Simulation summary

Compound & Space group & Method & Result \\
\hline
SnAs & I4mm & r2SCAN+rVV10 & closest Sn–As contact distance 2.69 Å \\
monoclinic Ba2 O6 Pa1 Y1 & C2/m & r2SCAN meta-GGA & closest Pa–O contact distance 2.18 Å; closest Y–O contact distance 2.26 Å; closest Ba–O contact distance 2.68 Å \\
La3RhIn3Si2 & P-62m & r2SCAN meta-GGA & closest Rh–In contact distance 2.87 Å; closest In–Si contact distance 2.91 Å; closest La–Rh contact distance 3.03 Å \\
cubic Cs2 I6 Sr1 V1 & Fm-3m & r2SCAN+U+rVV10 & closest V–I contact distance 2.85 Å; closest Sr–I contact distance 3.17 Å; closest Cs–I contact distance 4.26 Å \\
orthorhombic Cl7 Na1 Sr3 & Cmcm & r2SCAN+rVV10 & closest Na–Cl contact distance 2.68 Å; closest Sr–Cl contact distance 2.89 Å \\
cubic La1 Sc7 & Fm-3m & r2SCAN meta-GGA & closest La–Sc contact distance 3.33 Å; shortest Sc–Sc distance 3.33 Å \\
monoclinic Ba2 In3 Mg9 & C2/c & r2SCAN meta-GGA & closest Mg–In contact distance 2.97 Å; shortest Mg–Mg distance 3.02 Å; closest Ba–Mg contact distance 3.51 Å \\
orthorhombic Hg·NH3 & Aem2 & r2SCAN+rVV10 & closest N–H contact distance 1.02 Å; shortest Hg–Hg distance 3.20 Å \\
monoclinic Cu2 O6 Os1 Zn1 & C2/c & r2SCAN+U & closest Os–O contact distance 1.81 Å; closest Cu–O contact distance 1.93 Å; closest Zn–O contact distance 2.03 Å \\
Co3Ni3Pt & P63/m & r2SCAN meta-GGA & shortest Ni–Ni distance 2.45 Å; closest Co–Ni contact distance 2.48 Å; closest Co–Pt contact distance 2.52 Å \\
RbLi2TlBr6 & R3 & r2SCAN+rVV10 & closest Li–Br contact distance 2.65 Å; closest Tl–Br contact distance 2.78 Å; closest Rb–Br contact distance 3.23 Å \\
tetragonal La1 Ni1 O4 Sr1 & I4mm & r2SCAN+U & closest Ni–O contact distance 1.92 Å; closest La–O contact distance 2.37 Å; closest Sr–O contact distance 2.46 Å \\
orthorhombic Au1 Sc1 Se3 Sn1 & Pnma & r2SCAN+rVV10 & closest Au–Se contact distance 2.48 Å; closest Sc–Se contact distance 2.72 Å; closest Sn–Se contact distance 2.75 Å \\
Co2Al & Cmmm & r2SCAN meta-GGA & shortest Co–Co distance 2.41 Å; closest Co–Al contact distance 2.46 Å \\
HoNi2B2 & C2/c & r2SCAN meta-GGA & shortest B–B distance 1.75 Å; closest Ni–B contact distance 2.01 Å; closest Ho–B contact distance 2.68 Å \\
tetragonal Am2 O5 Ra1 Zn1 & I4/mcm & r2SCAN meta-GGA & closest Zn–O contact distance 1.96 Å; closest Am–O contact distance 2.30 Å; closest Ra–O contact distance 2.93 Å \\